DFT results

At the r2SCAN level, Al$_{16}$Co$_{3}$Hf$_{4}$ (#123) shows an absorptive part of the interband relative permittivity at 0.5 eV of 54, an absorptive part of the interband relative permittivity at 0.75 eV of 42, an absorptive part of the interband relative permittivity at 1 eV of 37, an absorptive part of the interband relative permittivity at 1.25 eV of 35, an absorptive part of the interband relative permittivity at 1.5 eV of 30 and an absorptive part of the interband relative permittivity at 2 eV of 23.
According to r2SCAN, NiRh$_{5}$Sc$_{6}$ (#71) has an absorptive part of the interband relative permittivity at 0.5 eV of 77, an absorptive part of the interband relative permittivity at 0.75 eV of 37, an absorptive part of the interband relative permittivity at 1 eV of 29, an absorptive part of the interband relative permittivity at 1.25 eV of 21, an absorptive part of the interband relative permittivity at 1.5 eV of 15 and an absorptive part of the interband relative permittivity at 2 eV of 9.4.
According to r2SCAN, Ca2IrCu3 (R-3m) has an absorptive part of the interband relative permittivity at 0.5 eV of 51, an absorptive part of the interband relative permittivity at 0.75 eV of 51, an absorptive part of the interband relative permittivity at 1 eV of 33, an absorptive part of the interband relative permittivity at 1.25 eV of 24, an absorptive part of the interband relative permittivity at 1.5 eV of 24 and an absorptive part of the interband relative permittivity at 2 eV of 25.
At the r2SCAN level, Nb10Ge6C (P-31m) shows an absorptive part of the interband relative permittivity at 0.5 eV of 76, an absorptive part of the interband relative permittivity at 0.75 eV of 53, an absorptive part of the interband relative permittivity at 1 eV of 41, an absorptive part of the interband relative permittivity at 1.25 eV of 31, an absorptive part of the interband relative permittivity at 1.5 eV of 27 and an absorptive part of the interband relative permittivity at 2 eV of 23.